Calculated properties

| formula | space group | system | theory | calculated smallest direct gap [eV] | lab value |
|---|---|---|---|---|---|
| Mo1 S3 Se1 W1 | P3m1 | biaxially strained by +1.2% in the (0001) plane | DFT-LDA | 1.421 | - |
| 4H-silicon carbide | P63mc | biaxially strained by +2% in the (11-20) plane | DFT-LDA | 3.118 | unstrained SiC (3C, F-43m): smallest direct gap 6.0 eV (298 K) |
| ordered Zr0.8Hf0.2O2 | Immm | - | r2SCAN+D3(BJ)-ATM | 4.044 | - |
| SnSi2 | I-4m2 | -1.6% biaxial strain in the (110) plane | mBJ | 0.692 | - |
| WTeMo2O12 | I4mm | - | HSE06@PBE | 2.726 | - |
| ordered Si2.5Ge0.5N4 | Pm | biaxially strained by +1% in the (001) plane | PBE+D3 | 4.004 | - |
| 4H-ZnS | P63mc | +3.6% biaxial strain in the (0001) plane, other dimensions held | TPSS | 1.920 | unstrained ZnS (4H, P63mc): band gap 3.85 eV |
| ordered Ge0.25Si0.75O2 | P2/m | (001) plane strained biaxially by +2%, remaining dimensions unchanged | DFT (PBE) | 2.943 | - |